DFT results

Crystal & Case & Functional & Calculated band-gap energy [eV] & observed \\
\hline
15R-silicon carbide & biaxially strained by -1% in the (0001) plane & DFT-HSE06 & 2.84 & unstrained SiC (15R, R3m): band gap = 3.0 eV (indirect) \\